When rock-salt silicon carbide is calculated with PBE (remark: doubtful: it includes the strain energy of another functional's geometry), the ΔE (vs. P3m1 phase) is 736.9 meV/atom.